{"formula": "MgZnCl4", "sg": "P2/m", "xc": "GLLB-SC", "hole effective mass (harmonic mean over directions) [m_0]": 1.486}